Within dielectric-dependent range-separated hybrid r2SCAN, N_Te + V_Te (same atomic plane) in a free-standing 2H-MoTe₂ ML (remark: the defect holds the carrier little better than the perfect sheet does; such values missed their lab check) is found to have a transition level ε(-/2-) measured from the VBM of 1.98 eV, a transition level ε(-/2-) measured down from the CBM of -0.07 eV and an absolute (-1/-2) transition level (vacuum level = 0) of -3.42 eV.

Hydrogen in an interstitial position in diamond (C) (net spin 0 μB at charge +1 and 1 μB at charge 0) was studied in DD-r2SCAN, where its transition level ε(+/0) measured from the VBM equals 1.55 eV and its transition level ε(+/0) measured down from the CBM equals 4.04 eV.